Task: estimate the PBEsol (partly with r2SCAN force constants) + T-matrix and Boltzmann transport result for substitutional gallium (Ga_{Ge}) in diamond-cubic germanium (Fd3̄m) (q = -1, n_def = 1 × 10²⁰ cm⁻³, no scattering by free carriers) (remark: the same calculation in r2SCAN missed its lab check on dopants that give free carriers; the host's gap nearly or wholly closes in this functional).
Answer: mean phonon-defect scattering rate from the force-constant change alone (0.5 THz) 0.0046 ns⁻¹, mean phonon-defect scattering rate from the force-constant change alone (1 THz) 0.084 ns⁻¹, mean phonon-defect scattering rate from the force-constant change alone (1.5 THz) 0.90 ns⁻¹, mean phonon-defect scattering rate from the force-constant change alone (2 THz) 11 ns⁻¹, mean phonon-defect scattering rate from the force-constant change alone (3 THz) 11 ns⁻¹ and mean phonon-defect scattering rate from the force-constant change alone (4 THz) 0.43 ns⁻¹

Task: estimate the r2SCAN + T-matrix and Boltzmann transport result for zirconium substituting for hafnium (Zr_{Hf}) in monoclinic hafnium oxide (P2₁/c) (1 × 10²⁰ neutral defects per cubic centimeter) (remark: this method missed its lab check; the host's anharmonic force constants fit less well than usual).
Answer: mean phonon-defect scattering rate from the force-constant change alone (1.5 THz) 0.019 ns⁻¹, mean phonon-defect scattering rate from the force-constant change alone (2 THz) 0.055 ns⁻¹, mean phonon-defect scattering rate from the force-constant change alone (3 THz) 0.34 ns⁻¹, mean phonon-defect scattering rate from the force-constant change alone (4 THz) 0.76 ns⁻¹, mean phonon-defect scattering rate from the force-constant change alone (6 THz) 0.79 ns⁻¹ and mean phonon-defect scattering rate from the force-constant change alone (8 THz) 4.5 ns⁻¹

Task: estimate the HSE06 (partly with r2SCAN force constants) + T-matrix and Boltzmann transport result for Sn on B's site in BN (F-43m) (charge +1, no free-carrier scattering, 1e20 defects/cm³) (remark: the same calculation in r2SCAN missed its lab check on dopants that give free carriers; the defect's scattering is probably a little low; from a small supercell, whose images affect the defect strongly).
Answer: mean phonon-defect scattering rate from the force-constant change alone (3 THz) 0.15 ns⁻¹, mean phonon-defect scattering rate from the force-constant change alone (4 THz) 0.50 ns⁻¹, mean phonon-defect scattering rate from the force-constant change alone (6 THz) 3.2 ns⁻¹, mean phonon-defect scattering rate from the force-constant change alone (8 THz) 15 ns⁻¹, mean phonon-defect scattering rate from the force-constant change alone (12 THz) 170 ns⁻¹ and mean phonon-defect scattering rate from the force-constant change alone (16 THz) 130 ns⁻¹

Task: estimate the HSE06 (partly with r2SCAN force constants) + T-matrix and Boltzmann transport result for interstitial Zn in wurtzite AlN (P63mc) (charge +2, no free-carrier scattering, 1e20 defects/cm³) (remark: the same calculation in r2SCAN missed its lab check on dopants that give free carriers; the defect's scattering is probably a little low).
Answer: mean phonon-defect scattering rate from the force-constant change alone (2 THz) 0.34 ns⁻¹, mean phonon-defect scattering rate from the force-constant change alone (3 THz) 2.9 ns⁻¹, mean phonon-defect scattering rate from the force-constant change alone (4 THz) 23 ns⁻¹, mean phonon-defect scattering rate from the force-constant change alone (6 THz) 79 ns⁻¹, mean phonon-defect scattering rate from the force-constant change alone (8 THz) 150 ns⁻¹ and mean phonon-defect scattering rate from the force-constant change alone (12 THz) 200 ns⁻¹

Task: estimate the HSE06 (partly with r2SCAN force constants) + T-matrix and Boltzmann transport result for sodium substituting for zinc (Na_{Zn}) in wurtzite zinc oxide (q = -1, n_def = 1 × 10²⁰ cm⁻³, no scattering by free carriers) (remark: the same calculation in r2SCAN missed its lab check on dopants that give free carriers; the defect's scattering is probably a little low).
Answer: mean phonon-defect scattering rate from the force-constant change alone (1.5 THz) 1.5 ns⁻¹, mean phonon-defect scattering rate from the force-constant change alone (2 THz) 6.2 ns⁻¹, mean phonon-defect scattering rate from the force-constant change alone (3 THz) 38 ns⁻¹ and mean phonon-defect scattering rate from the force-constant change alone (4 THz) 26 ns⁻¹

Task: estimate the PBEsol (partly with r2SCAN force constants) + T-matrix and Boltzmann transport result for interstitial Cr in cubic BAs (F-43m) (neutral, 1e20 defects/cm³) (remark: the same calculation in r2SCAN missed its lab check; from a small supercell, whose images affect the defect strongly).
Answer: mean phonon-defect scattering rate from the force-constant change alone (1.5 THz) 0.34 ns⁻¹, mean phonon-defect scattering rate from the force-constant change alone (2 THz) 1.3 ns⁻¹, mean phonon-defect scattering rate from the force-constant change alone (3 THz) 21 ns⁻¹, mean phonon-defect scattering rate from the force-constant change alone (4 THz) 150 ns⁻¹, mean phonon-defect scattering rate from the force-constant change alone (6 THz) 110 ns⁻¹ and mean phonon-defect scattering rate from the force-constant change alone (8 THz) 72 ns⁻¹

Task: estimate the PBEsol (partly with r2SCAN force constants) + T-matrix and Boltzmann transport result for titanium substituting for gallium (Ti_{Ga}) in beta-gallium oxide (C2/m) (1×10²⁰ defects per cm³ on octahedral gallium sites, each of charge +1, ignoring scattering by free electrons and holes) (remark: the same calculation in r2SCAN missed its lab check on dopants that give free carriers; the defect's scattering is probably a little low; the change in the bonds probably reaches beyond the atoms calculated; the longest shear waves are probably too slow).
Answer: mean phonon-defect scattering rate from the force-constant change alone (1 THz) 0.076 ns⁻¹

Task: estimate the r2SCAN + T-matrix and Boltzmann transport result for cadmium substituting for magnesium (Cd_{Mg}) in rocksalt magnesium oxide (1 × 10²⁰ neutral defects per cubic centimeter) (remark: this method missed its lab check).
Answer: mean phonon-defect scattering rate from the force-constant change alone (2 THz) 0.11 ns⁻¹, mean phonon-defect scattering rate from the force-constant change alone (3 THz) 0.57 ns⁻¹, mean phonon-defect scattering rate from the force-constant change alone (4 THz) 1.9 ns⁻¹, mean phonon-defect scattering rate from the force-constant change alone (6 THz) 11 ns⁻¹, mean phonon-defect scattering rate from the force-constant change alone (8 THz) 48 ns⁻¹ and mean phonon-defect scattering rate from the force-constant change alone (12 THz) 120 ns⁻¹